Computed values

| Crystal | Symmetry | Method | Result |
|---|---|---|---|
| GaTe<sub>4</sub>(NH<sub>2</sub>) | P1 | HSE06 with spin-orbit coupling | valley splitting energy at the top of the valence band with the HSE06 hybrid functional 147 meV; HSE06 lowest direct band gap minus fundamental band gap, both including spin–orbit coupling 0.27 eV |
| Ba<sub>5</sub>Sb<sub>2</sub>Te<sub>5</sub>F<sub>6</sub> | Cm | HSE06 with spin-orbit coupling | valley splitting energy at the top of the valence band with the HSE06 hybrid functional 0.000 meV; HSE06 lowest direct band gap minus fundamental band gap, both including spin–orbit coupling 0.22 eV |
| barium hexafluoroantimonate | P-1 | HSE06 with spin-orbit coupling | valley splitting energy at the top of the valence band with the HSE06 hybrid functional 0.000 meV |
| Cs2PbO3 | Cmcm | HSE06 with spin-orbit coupling | valley splitting energy at the top of the valence band with the HSE06 hybrid functional 0.000 meV |
| Rb<sub>2</sub>Po<sub>2</sub>O<sub>5</sub> | P2<sub>1</sub>/c | HSE06 with spin-orbit coupling | valley splitting energy at the top of the valence band with the HSE06 hybrid functional 0.000 meV |